Simulation summary

We ran PBEsol on the (001) surface plane of Ti3Cu2Al4 in C2/m (13.5 Å slab) and found that its DOS within ~0.2 eV of E_F is 0.578 states/eV per atom. When the (110) surface plane of HfZr4Ag in P4/mmm (8.8 Å slab) is calculated with PBEsol, the DOS within ~0.2 eV of E_F is 1.411 states/eV per atom. We ran N12 on Ni4Cu3Al in I4/mmm and found that its DOS within ~0.2 eV of E_F is 0.546 states/eV per atom. We ran rMS-RPBEl on Rh3In in Pmmn and found that its DOS within ~0.2 eV of E_F is 0.968 states/eV per atom. We ran r²SCAN+rVV10 on a (11-20)-oriented film of TaTiSi2 (roughly 7 Å in thickness, a {110} face of the cubic parent, outermost silicon substituted with aluminum) and found that its DOS within ~0.2 eV of E_F is 0.817 states/eV per atom. When the (10-10) surface plane of Mg3CuAl3Ge2 in P-62m (5.8 Å slab) is calculated with PBEsol, the DOS within ~0.2 eV of E_F is 0.577 states/eV per atom. When the (110) surface plane of MgAuSb in F-43m (6.8 Å slab) is calculated with r²SCAN+D3(BJ), the DOS within ~0.2 eV of E_F is 0.274 states/eV per atom. We ran r²SCAN+D3(BJ)-ATM on the (010) surface plane of Zr2Ti3Ge4 in P2_1/c (6.9 Å slab) and found that its DOS within ~0.2 eV of E_F is 0.833 states/eV per atom. We ran HSE06 on Ca4Pt2Pd in R-3m and found that its DOS within ~0.2 eV of E_F is 0.291 states/eV per atom. When the (10-10) surface plane of RhPt2Ga2 in P-3m1 (10.7 Å slab) is calculated with PBEsol, the DOS within ~0.2 eV of E_F is 0.301 states/eV per atom. We ran r²SCAN+SOC on ScZrRuGa in P4mm and found that its DOS within ~0.2 eV of E_F is 0.300 states/eV per atom and its mean carrier speed at the Fermi energy is 3.467 10⁵ m/s. We ran WC on the (10-10) surface of AgGa3Al in P63mc (5.1 Å film) (remark: doubtful) and found that its DOS within ~0.2 eV of E_F is 0.334 states/eV per atom. We ran PBEsol on the (100) surface plane of YPd2Au8 in C2/m (7.2 Å slab) (remark: doubtful) and found that its DOS within ~0.2 eV of E_F is 0.434 states/eV per atom. We ran r2SCAN on the (101) surface of HfVAu4 in P4/mmm (9.6 Å film) and found that its DOS within ~0.2 eV of E_F is 0.592 states/eV per atom, its near-E_F spin polarization is 18.36 % and its largest atomic spin magnetic moment is 2.474 Bohr magnetons. We ran PBEsol on the (100) surface of LaPtGa2Al in Imm2 (4.3 Å film) and found that its DOS within ~0.2 eV of E_F is 0.869 states/eV per atom. We ran PBEsol on the (001) surface plane of Cu3ZnAl2 in Imma (18.8 Å slab) and found that its DOS within ~0.2 eV of E_F is 0.221 states/eV per atom.